Simulation summary

ZrPt6Zn5 intermetallic [Cmmm]; r2SCAN meta-GGA; absorption cross section per particle volume (C_abs/V) for a small sphere immersed in water, 400 to 700 nm 13 μm²/μm³; absorption cross section per particle volume (C_abs/V) for a small sphere immersed in water, 700 to 1350 nm 5.0 μm²/μm³
Sc5Mg2Ir2Au intermetallic [P4/mbm]; r2SCAN meta-GGA; atomic volume 21.1 A^3/atom
Ni2AuIn4 [R-3m]; r2SCAN meta-GGA; elastic constant C11 116 GPa; elastic constant C12 76.8 GPa; elastic constant C13 77.4 GPa; elastic constant C33 138 GPa; elastic constant C44 41.6 GPa; elastic constant C14 -4.3 GPa
Sc3PtGa2AlGe2 [Amm2]; r2SCAN meta-GGA; reflectivity at 450 nm 51 %; reflectivity at 550 nm 52 %; reflectivity at 633 nm 50 %; reflectivity at 650 nm 49 %
FrAuBr3 [I4/mmm]; r2SCAN+rVV10; gold 5d occupation number per atom 9.4; gold 5d band centre (filled states only, valence band top at zero) -3.42 eV; bromine 4p occupation number per atom 5.5; bromine 4p band centre (filled states only, valence band top at zero) -2.27 eV
NiTe2Se2 [C2/m]; r2SCAN+rVV10; shortest Ni–Se bond length 2.39 angstrom; shortest Te–Se bond length 2.49 angstrom
NaLi2MnH6 (sodium lithium manganese hydride) [R3]; HSE06 hybrid DFT; calculated min. direct gap 2.77 eV
Hf2ZrZn3 intermetallic [P4/mmm]; r2SCAN meta-GGA; average Hf Bader charge 1.07 e; average Zr Bader charge 1.08 e; average Zn Bader charge -1.08 e
La2MgIrO6 [P21/c]; r2SCAN shifted to the HSE06 gap; static refractive index n(0) 2.50; high-frequency dielectric constant 6.23; n(589 nm) 0.96; zero-frequency electronic birefringence Δn(0) 0.191; Δn at 589 nm 0.660; threshold energy for direct absorption of 1 per micrometer 1.44 eV
Ra4SeS3 [Cmmm]; r2SCAN+rVV10; effective mass of electrons 0.45 m0
ScCo5 intermetallic [F-43m]; r2SCAN meta-GGA; atomic volume 12.5 A^3/atom
ordered Bi2TeO8ICl [Cc]; r2SCAN meta-GGA; bismuth 6s occupation number per atom 1.8; bismuth 6s band centre (filled states only, valence band top at zero) -7.87 eV; bismuth 6p occupation number per atom 1.2; bismuth 6p band centre (filled states only, valence band top at zero) -3.62 eV; tellurium 5s occupation number per atom 0.7; tellurium 5s band centre (filled states only, valence band top at zero) -9.66 eV
ReB2-type MnB2; r2SCAN meta-GGA; net magnetic moment μ 0.00 μB per atom; vs measured: MnB2 (P6/mmm): saturation moment per atom 0.19 μB (per Mn atom, corrected for Mn3B4 impurity)
gamma-InSe; r2SCAN+rVV10; average In Bader charge 0.76 e; average Se Bader charge -0.76 e
Tb2Ni3Si5 (terbium nickel silicide) [Ibam]; r2SCAN meta-GGA; absorption cross section per particle volume (C_abs/V) for a small sphere immersed in water, 400 to 700 nm 14 μm²/μm³; absorption cross section per particle volume (C_abs/V) for a small sphere immersed in water, 700 to 1350 nm 5.8 μm²/μm³
Y2Rh2Zn3 intermetallic [C2/m]; r2SCAN meta-GGA; absorption cross section per particle volume (C_abs/V) for a small sphere immersed in water, 400 to 700 nm 19 μm²/μm³; absorption cross section per particle volume (C_abs/V) for a small sphere immersed in water, 700 to 1350 nm 5.2 μm²/μm³